r2SCAN run on Zr4Ta5Os2Al in Amm2, substrate: GaN(0001) finished: misfit strain for the best simple lattice match to GaN(0001) = 1.5 %, smallest commensurate supercell area on GaN(0001) with strain ≤ 2% = 26 Å²